Within r2SCAN+rVV10, anatase TiO2 with 1 Bi for Ti and 1 Ta for Ti in 16 formula units (lowest arrangement found, stress-free, space group P1) (remark: not checked against measurements) is found to have an effective coordination number (ECoN) of Bi of 5.8, a max. Bi displacement from ideal site of 0.09 Å, an average length of the bonds to tantalum of 1.979 Å, a shortest Ta bond length of 1.946 Å, an effective coordination number (ECoN) of Ta of 5.9 and a max. Ta displacement from ideal site of 0.02 Å.